When a Zn atom (bonded to 5 O; to 4 O without the defect; 3.67 Å from the defect) at interstitial H (charge +1; as a hydroxyl; nearest metals Zn at 2.5 Å, Zn at 2.7 Å, Zn at 2.8 Å, In at 2.9 Å and Ga at 3.6 Å) in amorphous oxide with a metal composition of In:Ga:Zn = 4:2:3 is calculated with DFT (r2SCAN) (remark: not checked against measurements; a learned potential made the glass; without the cell's charged background, about 0.2 eV higher per unit of positive charge; with the core hole its sign may differ), the initial-state Zn 1s binding-energy shift (relative to its element's mean in the defect-free film) is -0.08 eV and the initial-state Zn 1s binding-energy shift (relative to the same atom without the defect) is 0.03 eV.
When the reaction SiH2(OH)-SiH2SiH3 + H2O (Si-Si cleavage, aqueous, Si cluster model) (3 additional explicit water molecules, pure water, direct pathway without an adduct) is calculated with ωB97M-V/SMD//B3LYP-D4 (remark: this method missed its lab check), the electronic energy of the reactant complex relative to the separated reactants is -31.4 kJ/mol, the electronic energy of the first transition state relative to the separated reactants (Si-O forms, Si-Si breaks and H transfer) is 43.5 kJ/mol, the electronic energy of the intermediate relative to the separated reactants (with the bond broken and a new group on the center) is 20.6 kJ/mol, the electronic energy of the second transition state relative to the separated reactants (2 H transfers) is 35.1 kJ/mol and the electronic energy of the product complex relative to the separated reactants is -125.9 kJ/mol.
We ran DFT (r2SCAN) on a-In-Ga-Zn-O (In:Ga:Zn = 10:1:1) containing an Cl_i defect (at a site where it rests at charge -1 as a chloride ion, with Cl bonded to Ga at 2.30 Å, In at 2.79 Å, In at 2.90 Å, In at 2.93 Å, Fermi level at the conduction band minimum, against ½Cl2) (remark: a learned potential made the glass; not checked against measurements; one site in one model; includes a lasting rearrangement of the glass) and found that its formation energy (charge -1) is -0.57 eV.
We ran r2SCAN + a Boltzmann size-effect model on L12 Au3Cu (J ∥ [10-1] on (111), single crystal, Fuchs-Sondheimer-type diffuse surfaces with p = 0) (remark: not checked against measurements; its bulk resistivity comes from a calculation that missed its lab check) and found that its square-wire resistivity at 295 K (5 nm wide) is 24.1 μΩ cm, its square-wire resistivity at 295 K (10 nm wide) is 14.7 μΩ cm and its square-wire resistivity at 295 K (20 nm wide) is 9.86 μΩ cm.
We ran HSE06 (partly with r2SCAN force constants) + T-matrix and Boltzmann transport on interstitial Fe (Fe_i) in α-Ga2O3 (300 K, defect conc. 1E20/cm3, q = +2, 4 unpaired e⁻, relaxation-time approx., excl. free-carrier scattering) (remark: the same calculation in r2SCAN missed its lab check on dopants that give free carriers; the defect's scattering is probably a little low; leaves out scattering by the defect's spin or reorientation) and found that its phonon frequency (below which 50% of the heat is carried) is 2.3 THz and its phonon mean free path (below which 50% of the heat is carried) is 51 nm.
We ran DFT (r2SCAN) on interstitial H complexed with substitutional Zn on the In site (H_i–Zn_In) in bixbyite In2O3 (net charge 0, at the In lattice position having 6 O atoms 2.13 to 2.23 Å away) (remark: such values missed their lab check) and found that its initial-state O 1s binding-energy shift from the perfect crystal (one atom 1.5 Å from the defect's centre) is 0.70 eV, its initial-state O 1s binding-energy shift from the perfect crystal (one atom 1.6 Å from the defect's centre) is -0.08 eV, its initial-state O 1s binding-energy shift from the perfect crystal (mean over 2 atoms 2.6 Å from the defect's centre, the lower in value of 2 sorts there) is -0.26 eV, its initial-state O 1s binding-energy shift from the perfect crystal (one atom 2.6 Å from the defect's centre, the higher in value of 2 sorts there) is -0.01 eV, its initial-state O 1s binding-energy shift from the perfect crystal (one atom 2.8 Å from the defect's centre) is -0.15 eV and its initial-state O 1s binding-energy shift from the perfect crystal (mean over 2 atoms 3.6 Å from the defect's centre) is 0.03 eV.
When a C atom (bonded to 2 O and C) of intact adsorbed acetic acid on adsorbate-free CoSi2(111) cut to expose an intact Si-Co-Si sandwich layer (adsorption density 0.91 nm⁻²) is calculated with r2SCAN+rVV10 (remark: at best metastable, as a reacted form is lower), the shortest bond length C-O is 1.26 Å, the longest bond length C-O is 1.28 Å, the bond length C-C is 1.48 Å and the height above the adsorbate-free surface's top heavy atom is 2.7 Å.
We ran DFT (r2SCAN) on ordered Ga-for-Si substitution (1 per 16 Si sites) in Si (#227) (electrically neutral F-43m cell of Si15Ga, tensile test along [111], fully relaxed apart from the imposed strain) and found that its volume change (at 15% tensile strain) is 10.3 %, its volume change (at 17.5% tensile strain) is 12.5 %, its volume change (at 20% tensile strain) is 14.5 % and its volume change (at 22.5% tensile strain) is 16.6 %.
We ran hybrid DFT (HSE06) on substitutional Sn on the Ti site (Sn_Ti) in rutile TiO2 and found that its lowest stable charge is 0.00 e.
When the gas-phase dissociative ionization e⁻ + IMe → C4H5N2⁺ (SMILES C[N+]1=[C-][N]C=C1) + CH3 + 2 e⁻ (parent molecule: 1,3-dimethylimidazol-2-ylidene) is calculated with ωB97M-V//ωB97X-D3(BJ), the thermochemical threshold energy at 0 K is 11.83 eV.
We ran HSE06 at r2SCAN's lattice on substitutional Hf on the Si site complexed with substitutional C on the Si site (Hf_Si–C_Si) in quartz (SiO2) (#154) (charge +1, C1 symmetry, local vibrational mode: the 2nd highest of 2) (remark: its lab check passed, but had no case like this) and found that its harmonic wavenumber is 1518 cm-1.
When an isolated pair of neutral C and Ne atoms (lowest electronic state found, the interaction energy over the bare nuclei's repulsion) is calculated with scalar-relativistic r2SCAN (remark: not checked against measurements), the screening function (0.7 Å apart) is 0.0434, the screening function (0.8 Å apart) is 0.0284, the screening function (0.9 Å apart) is 0.0190, the screening function (1 Å apart) is 0.0130, the screening function (1.1 Å apart) is 0.00919 and the screening function (1.2 Å apart) is 0.00666.
We ran HSE06+rVV10 on r2SCAN+rVV10 geometries on Mo single atom + V_Se(top) in free-standing GaSe monolayer (remark: the same calculation in r2SCAN+rVV10 missed its lab check) and found that its binding energy (at its deepest site, against the free atom, positive if bound) is 5.07 eV and its energy relative to an adatom on the pristine sheet (at its deepest site) is -4.38 eV.
When slip by [001] on (010) in SnO2 (P42/mnm) (between atomic planes 0.92 Å apart) is calculated with HSE06 on r2SCAN geometries (remark: not checked against measurements), the unstable stacking fault energy (also relaxed sideways) is 2686 mJ/m².
We ran RPBE//rev-vdW-DF2 on cyclo[CCCH(O)CHCHCH]* → CHCHCHCCCHO* on Ru(10-11) and found that its activation barrier from the adsorbed reactant is 0.78 eV.
When an O-site vacancy in a stack of orthorhombic Hf0.5Zr0.5O2 between two TiN(111) contacts with O added at an areal density of 5.6 nm⁻² (in orthorhombic Hf0.5Zr0.5O2, 6.2 Å from the outermost electrode plane at interface 2, site coordinated by 2 Hf and 1 Zr, 6.3×10¹³ cm⁻²) is calculated with LAK (remark: one site in one model), the number of Bader electrons that the electrode gains from the defect is 0.01.
We ran hybrid DFT (HSE06) on F on C's site next to a vacancy of C in 4H-SiC (P63mc) (4H polytype, charge +2, spin 1/2, on the quasi-cubic site of C and the quasi-cubic site of C, about C1 symmetry, nucleus: C with 4 Si at 1.87 to 1.89 Å, 1.87 Å from the atom with the most spin) and found that its isotropic ¹³C hyperfine coupling a is 26.5 MHz, its axial ¹³C hyperfine coupling b (A∥ = a + 2b) is 5.47 MHz, its net spin on the atom (in its Voronoi cell) is 0.056 electrons, its net s spin on the atom (in its PAW sphere) is 0.004 electrons and its net p spin on the atom (in its PAW sphere) is 0.027 electrons.
We ran r2SCAN+rVV10 on one CO2 molecule in non-crystalline silicon oxycarbide containing 9 atom % C but no H (simulation cell Si42C10O64) (lowest-energy site in one cell, centered 2.86 Å from the nearest atom of the pristine glass, shortest contact C–O 2.86 Å) (remark: not checked against measurements; the glass is a bond-switching model; for the intact gas, which may also react with the glass) and found that its solution energy (from the free gas, negative if bound) is -0.52 eV and its zero-point correction to the solution energy is 0.02 eV.
When the reaction O-[C3H9Si]* + MoOCl4 → O-MoCl4(O[C3H9Si])* at a full inhibitor layer of (dimethylamino)trimethylsilane (bound by SiMe3(NMe2) + H* → SiC3H9* + C2H7N; 2.7 per nm²) on a-Al2O3 with an OH site density of 7.2 sites/nm² (surface cell area 1.11 nm²) is calculated with r2SCAN+rVV10 (remark: not checked against measurements; an unconfirmed saddle; one patch of a glass that a learned potential made; the slab has a lower form), the transition-state energy (relative to the separated reactants) is 0.89 eV and the activation barrier (from the adsorbed state) is 1.61 eV.
When cleavage of nitrogen from surface-bound CCN, with C2 and N both staying adsorbed, on RuAl(100) terminated by aluminum is calculated with optB88-vdW//rev-vdW-DF2 (remark: the same calculation in rev-vdW-DF2 missed its lab check; a much lower path may exist), the activation barrier from the adsorbed reactant is 2.40 eV.
When substitutional Ta on the B site (Ta_B) in zinc-blende BN (neutral defect with 2 unpaired electrons, concentration 1 × 10²⁰ cm⁻³) is calculated with HSE06 (partly with r2SCAN force constants) + T-matrix and Boltzmann transport (remark: the same calculation in r2SCAN missed its lab check; leaves out scattering by the defect's spin or reorientation; the force constants are rough), the lattice thermal conductivity at 200 K is 289 W/(m K), the lattice thermal conductivity at 400 K is 281 W/(m K) and the lattice thermal conductivity at 600 K is 250 W/(m K).
We ran rev-vdW-DF2//r2SCAN+rVV10 on the reaction [C2H3O2]* + HfCp(NMe2)3 → NMe2* + [C2H3O2]Hf(C5H5)(NMe2)2 (HfCp(NMe2)3 = (cyclopentadienyl)tris(dimethylamido)hafnium) at a full inhibitor layer of acetic acid (bound by AcOH + NH2* → C2H3O2* + NH3; 4.3 per nm²) on non-crystalline Si3N4 with 4.3 surface NH2 and 4.3 surface NH per square nanometer (surface cell area 1.16 nm²) (remark: not checked against measurements; its edge-sharing tetrahedra may be unusually reactive; one patch of a glass that a learned potential made; the slab has a lower form) and found that its reaction energy (from the separated reactants to the adsorbed products) is -0.94 eV and its reaction energy (from the separated reactants to the separated products) is -0.67 eV.
When the aqueous oxidation of the Si-Si bond of SiH2(OH)-SiH2PH2 (a cluster model of phosphorus-doped silicon) by H2O2 (stepwise oxidation mechanism, 3 additional explicit waters, etchant concentration 1 mol/L) is calculated with r2SCAN-D4/SMD//B3LYP-D4 (remark: this method missed its lab check), the Gibbs energy barrier at 25 °C (largest rise from the reactants or any minimum reached first) is 67.8 kJ/mol and the log10 of the Eyring rate per bond in s⁻¹ (25 °C, 1 mol/L of etchant) is 0.9.
We ran ωB97M-V/SMD//B3LYP-D4 on the aqueous TiF3-OTi(OH)3 + HCl reaction (Ti–O cleavage, TiO2 cluster model) (route starting with metal binding of the new group, in 1 M pre-associated etchant with 3 extra explicit solvent waters) (remark: this method missed its lab check; the metal has fewer neighbors than in many solids, so may react far more easily than its film; the metal may hold too few waters; ωB97M-V's barriers on metals are below measured ones; forms with a further bridge, which can be much lower, were left out) and found that its Gibbs energy barrier at 25 °C (largest rise from the reactants or any minimum reached first) is 57.4 kJ/mol and its log10 of the Eyring rate per bond in s⁻¹ (25 °C, 1 mol/L of preassociated etchant) is 2.7.
When a Pt atom (bonded to 4 P) of gaseous tetrakis(trifluorophosphine)platinum (Pt(PF3)4) (isolated-molecule calculation) is calculated with HSE06 ΔSCF on r2SCAN+rVV10 geometries (remark: its lab check passed, but lacked some of these elements; less sure for a transition metal in a compound), the core-level Pt 4f7/2 binding-energy shift (relative to Pt bonded to 8 C in gaseous Pt(MeCp)Me3) is 1.48 eV.
We ran r2SCAN-D4//ωB97X-D3(BJ) on the dissociation of IrCl2Br2 into IrCl2Br and Br in the gas phase (remark: not checked against measurements; a ground state's spin is unsure) and found that its bond dissociation energy at 0 K is 1.95 eV.
When a freestanding 4.04-nm-thick (111)-oriented thin film of NiSi2 (#225) ([1-21] transport at 300 K, 39 atomic layers, two Si-terminated surfaces with an as-cut outer Si–Ni interlayer distance of 0.78 Å) is calculated with RPBE on rescaled r2SCAN geometries (remark: not checked against measurements), the ballistic conductance per width (Fermi level shifted by -0.2 eV) is 23.5 G₀/nm, the ballistic conductance per width (Fermi level shifted by -0.1 eV) is 25.2 G₀/nm, the ballistic conductance per width (Fermi level shifted by +0.1 eV) is 28.8 G₀/nm and the ballistic conductance per width (Fermi level shifted by +0.2 eV) is 30.2 G₀/nm.
We ran DFT (r2SCAN) on wurtzite GaN with 8.33% Li and 8.33% Ta on the cation sublattice (relaxed lattice parameters and positions (zero stress), one Ga40Li4Ta4N48 SQS, no configurational averaging) (remark: not checked against measurements) and found that its lattice constant a is 3.225 Å and its lattice constant c is 5.182 Å.
We ran transition-state theory on PBE0-D3(BJ) on the gas-phase reaction GaMe2(OtBu) → GaMe2(OH) + Me2C=CH2 (remark: not checked against measurements) and found that its log10 of the high-pressure rate constant in s⁻¹ (200 °C) is -13.2, its log10 of the high-pressure rate constant in s⁻¹ (300 °C) is -8.5 and its log10 of the high-pressure rate constant in s⁻¹ (400 °C) is -5.1.
When dissociation of adsorbed cyclo[CH(SiCl2)CHCHCHCH] into cyclo[CH(SiCl)CHCHCHCH]* and Cl* on Co/Si-terminated CoSi(100) is calculated with r2SCAN+rVV10//rev-vdW-DF2 (remark: the same calculation in rev-vdW-DF2 missed its lab check; the slab's lower magnetic state isn't used), the activation barrier from the adsorbed reactant is 0.08 eV.
When the gas-phase reaction SnCl3(NEtMe) → SnCl3(NHMe) + C2H4 is calculated with CCSD(T)//PBE0-D3(BJ) (remark: not checked against measurements), the reaction enthalpy at 298 K is 80.1 kJ/mol.
When gaseous Mn(OH) (name: hydroxomanganese) is calculated with ωB97M-V//ωB97X-D3(BJ), the change in the cation's energy on relaxing from the neutral's geometry is -0.13 eV and the change in the anion's energy on relaxing from the neutral's geometry is -0.09 eV.